Computed values

1. diamond cubic Si (No. 227), N in an interstitial position (N_i), charge 0, spin 1/2, about Cs symmetry, nucleus: Si with 4 Si at 2.36 to 2.45 Å, 5.66 Å from the atom with the most spin: DD-PBE0 on HSE06 geometries net spin on the atom (in its Voronoi cell) 0.059 electrons